First-principles data

Calculations on BaSr₂Pt₃ (P6̄2m) with r2SCAN+rVV10 yield a calculated E_g of 0.00 eV.
Calculations on Al on Al(100), at 190 K and 0.5 ML/s with VASP (PBE) yield an on-terrace diffusion activation energy E_a of 0.265 eV, a step-down diffusion barrier of 0.308 eV, a decimal logarithm of the island density per square centimetre of 12.50, a bare area fraction of the seed at θ = 1 ML of 14.8 % and an atoms embedded in the seed layer by exchange of 0.0 %.